First-principles data

With finite-field PBEsol, we obtain for those unreacted O-H bonds that were held in place (2 per cell) around the step O-H* + O-Si(nPr)Cl2* → (O)2Si(nPr)Cl* + HCl (earlier: Si(nPr)Cl3 binds at O-H and loses Cl as HCl) on amorphous SiO2 surface with 4.1 OH groups per nm² (1.5 nm² surface cell) (remark: not checked against measurements; one small patch, and a learned potential made the glass; the product may have lower forms; each bond is taken as a local mode) a combined infrared band strength of their stretches following the step, for polarisation normal to the surface of 37 km/mol.
Calculations on an O atom (neighbours Ga at 1.84 Å (which has 4 O), Zn at 1.98 Å (4 O), Zn at 2.09 Å (4 O), Zn at 2.16 Å (4 O)) in amorphous phase of In-Ga-Zn-O with 1:4:1 cation stoichiometry (non-defective cell, melt-quench realization 8) with HSE06 ΔSCF on r2SCAN geometries (remark: not checked against measurements; a learned potential made the glass) yield an oxygen 1s core-level binding energy minus its mean value in the film without defects of 0.01 eV.
Calculations on the N–Si complex (N_O–Si_Hf) in HfSiO4 in I41/amd (charge state -1) with DFT-r2SCAN yield a Bader charge on a single Si atom at 4.7 Å from the defect centre of 3.17 e.
Calculations on Er on In's site in In3AlAs4 in P-43m (an ordered alloy) with r2SCAN+rVV10 yield an erbium Bader net charge at a total defect charge of 0 of 1.72 e.
With optB86b-vdW on r2SCAN geometries, we obtain for Pt on Si's site in NbSi2 in P6222 (rich limits set by the pure elements or spontaneous vacancies, ignoring other compounds) (remark: not checked against measurements) a solution energy of Pt under Nb-rich conditions, relative to bulk Pt of -0.02 eV and a solution energy of Pt under Si-rich conditions, relative to bulk Pt of 0.78 eV.
With r2SCAN molecular dynamics, we obtain for the recoil ejection of Ge from the surface of Ge(100)-(2×1) surface with all dimers doubly occupied by Cl (one per dimer atom) (Ge given 10.42 eV along the outward surface normal, 4 Ge-Ge bonds to the rest of the surface, Δz = 3.28 Å below the highest atom, 1.28 nm² cell, 0 K, single run) a normal component of the Ge kinetic energy after 100.35 fs of 2.47 eV, a normal component of the Ge kinetic energy after 120.03 fs of 2.12 eV, a normal component of the Ge kinetic energy after 141.93 fs of 1.67 eV, a normal component of the Ge kinetic energy after 171.52 fs of 1.11 eV, a normal component of the Ge kinetic energy after 202.78 fs of 0.74 eV and a normal component of the Ge kinetic energy after 238.51 fs of 0.53 eV.
With harmonic transition-state theory on rev-vdW-DF2, we obtain for the reaction AlH3(N(CH3)3)* → AlH2(N(CH3)3)* + H* on a molybdenum (110) surface precovered with 14.3 Al nm⁻² (supercell area of 1.12 nm²) (remark: this method missed its lab check on clean surfaces' barriers; may be too fast, as any rise to the separated fragments isn't counted) a log10 of the rate constant of the forward reaction in s⁻¹ at 200 °C of 10.0, a log10 of the rate constant of the forward reaction in s⁻¹ at 300 °C of 10.6, a log10 of the rate constant of the forward reaction in s⁻¹ at 400 °C of 11.0 and a log10 of the probability of reaction per surface impingement from the gas at 300 °C of 0.0.
With r2SCAN+rVV10, we obtain for the band of the W-F stretch of F bonded to W (the lower in wavenumber of 2 such; one mode per cell) at the reacting site after the step O-H* + O-WF5* → (O)2WF4* + HF (earlier: WF6 binds at O-H and loses F as HF) on amorphous InGaZnO4 surface with 6.9 OH groups per nm² (1.2 nm² surface cell) (remark: one small patch, and a learned potential made the glass; the product may have lower forms) an average length of the stretching bonds of 1.907 Å, an interatomic force constant along the bond axis, from the Cartesian Hessian of 17.6 eV/Å² and a contrib. of named motion to band of 79 %.
With rev-vdW-DF2, we obtain for an ordered monolayer of the amine C12H27N (R-NH2 → RNH2*, R = dodecyl) on bare W2N(001) crystallizing in the tetragonal β-Mo2N type (coverage 3.64 molecules nm⁻², 2 per surface cell) (remark: not checked against measurements; the uncoated surface has a lower, rebuilt form) a per-molecule reaction energy ΔEr (from the uncoated surface and gaseous reactant, ΔEr < 0 favorable) of -2.33 eV and a monolayer formation energy per unit area from the uncoated surface and the gas (negative if favourable) of -8.5 eV/nm².
With DFT-r2SCAN, we obtain for Cd impurity in Re in P63/mmc (remark: this method missed its lab check on differences between solutes) an activation energy for vacancy-mediated diffusion at equilibrium, referenced to the most stable site of 4.74 eV.
With PBEsol on r2SCAN geometries, we obtain for Ir interstitial migration in V2N in P-31m (remark: not checked against measurements) a migration barrier within the (001) plane of 2.60 eV, an upper limit on the migration energy for diffusion in all three dimensions of 3.51 eV and a dissolution energy of Ir at the rate-limiting saddle point (reference: bulk iridium) of 7.37 eV.
With harmonic transition-state theory on r2SCAN+rVV10//rev-vdW-DF2, we obtain for the reaction Ir(MeCp)(chd)* → Ir(MeCp)* + chd* on Ir(111) precovered with 5.6 CO per nm² (1.61 nm² cell, chd: 1,3-cyclohexadiene) (remark: the same calculation in rev-vdW-DF2 missed its lab check on clean surfaces' barriers; includes a transfer of charge that depends on the cell, and is probably overstated; DFT didn't follow the whole path; may be too fast, as any rise to the separated fragments isn't counted) a log10 of the rate constant of the forward reaction in s⁻¹ at 200 °C of 5.6, a log10 of the rate constant of the forward reaction in s⁻¹ at 300 °C of 6.7 and a log10 of the rate constant of the forward reaction in s⁻¹ at 400 °C of 7.5.